First-principles data

C5H6N2 [P212121] was studied in r²SCAN+rVV10, where its shear modulus equals 6.1 GPa, its Young's modulus equals 15.7 GPa, its Poisson ratio equals 0.29, its density equals 1.39 g/cm³, its hydrostatic bulk modulus equals 12.5 GPa and its universal anisotropy index equals 0.79.
Fr2TiF5 [Pmmm] was studied in r²SCAN+U, where its energy above hull equals 0.0 meV/atom, its density equals 5.16 g/cm³ and its formation energy with spin-orbit coupling equals -3.377 eV/atom.
Within DFT-HSE06, MnMgSb [Pnma, #62] is found to have a theoretical band gap of 0.00 eV.
Within DFT-r2SCAN, Al₄Rh₃ [R3̄m, #166] is found to have an absorption of a small sphere in water (400 to 700 nm) of 24 μm²/μm³ and an absorption of a small sphere in water (700 to 1350 nm) of 7.1 μm²/μm³.
Ca2V(HPO4)2(PO4)·H2O [C2/c] was studied in r²SCAN+U, where its theoretical band gap equals 1.74 eV.
Within DFT-r2SCAN, Sn₂LiSeS₃ [R3̄m, #166] is found to have a unscreened plasma energy of free electrons of 2.50 eV, a least unscreened plasma energy over polarisations of 2.40 eV, a lowest plasmon of 1.04 eV, an interband onset of 0.45 eV, a width of clear window above plasmon of 1.38 eV and a sunlight absorbed by an opaque piece of 76 %.
SnHfNa₂Te₄ [P2/m, #10] was studied in DFT-HSE06, where its theoretical band gap equals 0.26 eV.
CuNiZrSi₂ [I4̄m2, #119] was studied in DFT-r2SCAN, where its formation energy equals -0.70 eV/atom.